| formula | symmetry | theory | result |
|---|---|---|---|
| CaMnO<sub>12</sub>P<sub>3</sub>Ti | Cc | r2SCAN+U | root-mean-square displacement of oxygen atoms along a at 298 K 0.114 Å; square root of the b-axis mean-square displacement of O at 298 K 0.116 Å; rms vibrational amplitude of oxygen in the c direction at 298 K 0.108 Å |
| Gd2MoO6 | I41/acd | r²SCAN | rms vibrational amplitude of gadolinium in the c direction at 298 K 0.070 Å; rms vibrational amplitude of gadolinium in a direction perpendicular to c at 298 K 0.068 Å; rms vibrational amplitude of molybdenum in the c direction at 298 K 0.059 Å; rms vibrational amplitude of molybdenum in a direction perpendicular to c at 298 K 0.097 Å; rms vibrational amplitude of oxygen in the c direction at 298 K 0.095 Å; rms vibrational amplitude of oxygen in a direction perpendicular to c at 298 K 0.097 Å |
| tristrontium tetraphosphate | P-1 | r²SCAN | root-mean-square displacement of oxygen atoms along a at 298 K 0.112 Å; square root of the b-axis mean-square displacement of O at 298 K 0.110 Å; rms vibrational amplitude of oxygen in the c direction at 298 K 0.113 Å |
| TlK2RbI4 | P2/m, no. 10 | r2SCAN+rVV10 | root-mean-square displacement of thallium atoms along a at 298 K 0.196 Å; square root of the b-axis mean-square displacement of Tl at 298 K 0.192 Å; rms vibrational amplitude of thallium in the c direction at 298 K 0.196 Å; root-mean-square displacement of iodine atoms along a at 298 K 0.189 Å; square root of the b-axis mean-square displacement of I at 298 K 0.180 Å; rms vibrational amplitude of iodine in the c direction at 298 K 0.189 Å |
| BaRhRuO<sub>6</sub> (barium rhodium ruthenium oxide) | P312 | r²SCAN | rms vibrational amplitude of barium in the c direction at 298 K 0.082 Å; rms vibrational amplitude of barium in a direction perpendicular to c at 298 K 0.109 Å; rms vibrational amplitude of rhodium in the c direction at 298 K 0.088 Å; rms vibrational amplitude of rhodium in a direction perpendicular to c at 298 K 0.071 Å; rms vibrational amplitude of ruthenium in the c direction at 298 K 0.090 Å; rms vibrational amplitude of ruthenium in a direction perpendicular to c at 298 K 0.070 Å |
| Ca<sub>3</sub>Sn<sub>2</sub>O<sub>7</sub> (calcium tin oxide) | Cmc2<sub>1</sub> | r²SCAN | root-mean-square displacement of calcium atoms along a at 298 K 0.077 Å; square root of the b-axis mean-square displacement of Ca at 298 K 0.084 Å; rms vibrational amplitude of calcium in the c direction at 298 K 0.082 Å; root-mean-square displacement of tin atoms along a at 298 K 0.058 Å; square root of the b-axis mean-square displacement of Sn at 298 K 0.057 Å; rms vibrational amplitude of tin in the c direction at 298 K 0.056 Å |
| Ba<sub>3</sub>Hf<sub>2</sub>TiO<sub>9</sub> (barium hafnium titanium oxide) | P-3m1 | r²SCAN | rms vibrational amplitude of barium in the c direction at 298 K 0.076 Å; rms vibrational amplitude of barium in a direction perpendicular to c at 298 K 0.075 Å; rms vibrational amplitude of hafnium in the c direction at 298 K 0.052 Å; rms vibrational amplitude of hafnium in a direction perpendicular to c at 298 K 0.053 Å; rms vibrational amplitude of titanium in the c direction at 298 K 0.064 Å; rms vibrational amplitude of titanium in a direction perpendicular to c at 298 K 0.063 Å |
| FNbO<sub>4</sub>Zr | P222<sub>1</sub> | r²SCAN | root-mean-square displacement of zirconium atoms along a at 298 K 0.059 Å; square root of the b-axis mean-square displacement of Zr at 298 K 0.063 Å; rms vibrational amplitude of zirconium in the c direction at 298 K 0.076 Å; root-mean-square displacement of niobium atoms along a at 298 K 0.073 Å; square root of the b-axis mean-square displacement of Nb at 298 K 0.060 Å; rms vibrational amplitude of niobium in the c direction at 298 K 0.059 Å |